First-principles data

Within r²SCAN, cleavage along the (010) plane of zirconium silicide ZrSi2 in Cmcm (C49 structure, axes c < a < b, cut between atomic planes 1.53 Å apart, with Si outermost on both sides) is found to have a surface broken bond density Db of 44.4 per nm² and a longitudinal modulus along the plane normal of 188 GPa.
Within r²SCAN, cleavage on the (01-12) plane of Mg in P63/mmc (cut between atomic planes 0.63 Å apart) is found to have a surface broken bond density Db of 41.9 per nm² and a longitudinal modulus along the plane normal of 70 GPa.